First-principles data

gold (space group Fm-3m), Cl–vacancy complex, equilibrium vacancies, 1 bar Cl₂, compound formation excluded / DFT (r2SCAN) (remark: not checked against measurements) / log10 of the solubility in Cl atoms per host atom (100 °C) -17.2 / log10 of the solubility in Cl atoms per host atom (400 °C) -11.2 / log10 of the solubility in Cl atoms per host atom (800 °C) -8.4
Ni₂Al₃ (space group P-3m1), Cl at an interstitial site, 1 bar Cl₂ atmosphere, in the absence of compound formation / r2SCAN+rVV10 on rescaled r2SCAN geometries (remark: not checked against measurements; the lowest interstitial has a host atom off its site, which may take a high barrier to reach; in the undisturbed crystal it would dissolve less, bind to vacancies much more strongly and perhaps move faster) / log10 of the solubility in Cl atoms per host atom (100 °C) -28.7 / log10 of the solubility in Cl atoms per host atom (400 °C) -17.6 / log10 of the solubility in Cl atoms per host atom (800 °C) -12.4
tungsten semicarbide (space group P-31m), Cl at an interstitial site, p(HCl) = p(H₂) = 1 bar, assuming no compound formation / RPBE on rescaled r2SCAN geometries (remark: not checked against measurements) / log10 of the solubility in Cl atoms per host atom (100 °C) -96.7 / log10 of the solubility in Cl atoms per host atom (400 °C) -56.3 / log10 of the solubility in Cl atoms per host atom (800 °C) -37.4
niobium diboride (space group P6/mmm), Cl at an interstitial site, 1 bar Cl₂ atmosphere, in the absence of compound formation / r2SCAN+rVV10 on rescaled r2SCAN geometries (remark: not checked against measurements; the real crystal is probably full of vacancies, unlike this ideal one; the small cell strains the interstitial, raising its energy) / log10 of the solubility in Cl atoms per host atom (100 °C) -156.0 / log10 of the solubility in Cl atoms per host atom (400 °C) -88.8 / log10 of the solubility in Cl atoms per host atom (800 °C) -57.5